DFT results

At the PBE0-D3(BJ)//ωB97X-D3(BJ) level, gaseous HfCp2(NH2) (name: amidobis(cyclopentadienyl)hafnium) (remark: not checked against measurements) shows a vertical ionization energy of 5.34 eV and an adiabatic ionization energy of 5.30 eV. At the B2GP-PLYP-D3(BJ)//ωB97X-D3(BJ) level, gaseous [InF3]2 (name: indium trifluoride dimer) (remark: not checked against measurements) shows a vertical ionization energy of 14.16 eV, an adiabatic ionization energy (the cation is rearranged) of 12.25 eV, a vertical electron affinity of 1.92 eV, an adiabatic electron affinity (the anion is rearranged) of 3.02 eV and an anion vertical detachment energy (the anion is rearranged) of 4.93 eV. According to ωB97M-V//ωB97X-D3(BJ), gaseous Ru(acac)(CO)2 (name: (acetylacetonato)dicarbonylruthenium) (remark: not checked against measurements) has a vertical ionization energy of 8.36 eV, an adiabatic ionization energy of 7.49 eV, a vertical electron affinity of 1.56 eV, an adiabatic electron affinity of 1.74 eV and an anion vertical detachment energy of 1.95 eV. According to r²SCAN-D4//ωB97X-D3(BJ), gaseous HfHCl2 (name: dichlorohydridohafnium) (remark: not checked against measurements) has a vertical ionization energy of 8.09 eV, an adiabatic ionization energy of 7.58 eV, a vertical electron affinity of 0.86 eV, an adiabatic electron affinity of 1.04 eV and an anion vertical detachment energy of 1.16 eV. At the CCSD(T)//ωB97X-D3(BJ) level, gaseous Ir(NO) (name: nitrosyliridium) (remark: not checked against measurements; includes a large, rough spin-orbit shift) shows a vertical ionization energy of 8.44 eV. According to r²SCAN-D4//ωB97X-D3(BJ), gaseous Zr(OtBu)4 (name: tetrakis(tert-butoxo)zirconium) (remark: not checked against measurements) has a vertical ionization energy of 8.09 eV and an adiabatic ionization energy of 8.14 eV. At the r²SCAN-D4//ωB97X-D3(BJ) level, gaseous SnH2I2 (name: dihydridodiiodotin) (remark: not checked against measurements) shows a vertical ionization energy of 9.12 eV, an adiabatic ionization energy of 8.97 eV and an adiabatic electron affinity of 1.94 eV. At the ωB97M-V//ωB97X-D3(BJ) level, gaseous GeHCl2 (name: dichlorogermyl radical) (remark: not checked against measurements) shows a vertical ionization energy of 9.27 eV, an adiabatic ionization energy of 8.16 eV, a vertical electron affinity of 2.14 eV, an adiabatic electron affinity of 3.05 eV and an anion vertical detachment energy of 3.63 eV. According to B2GP-PLYP-D3(BJ)//ωB97X-D3(BJ), gaseous Mo(iPrCp) (name: (isopropylcyclopentadienyl)molybdenum) has a vertical ionization energy of 5.88 eV. At the r²SCAN-D4//ωB97X-D3(BJ) level, gaseous SrS (name: strontium monosulfide) (remark: not checked against measurements) shows a vertical ionization energy of 6.67 eV, an adiabatic ionization energy of 6.43 eV, a vertical electron affinity of 1.06 eV, an adiabatic electron affinity of 1.15 eV and an anion vertical detachment energy of 1.17 eV. According to ωB97M-V//ωB97X-D3(BJ), gaseous Ge(OH)(OiPr) (name: hydroxo(isopropoxo)germanium) (remark: not checked against measurements) has a vertical ionization energy of 9.75 eV, an adiabatic ionization energy of 9.14 eV, an adiabatic electron affinity of 0.14 eV and an anion vertical detachment energy of 0.31 eV. According to CCSD(T)//ωB97X-D3(BJ), gaseous ReH4 (name: rhenium tetrahydride) (remark: not checked against measurements) has a vertical ionization energy of 8.12 eV, an adiabatic ionization energy of 8.16 eV, a vertical electron affinity of 1.34 eV, an adiabatic electron affinity of 1.55 eV and an anion vertical detachment energy of 3.16 eV.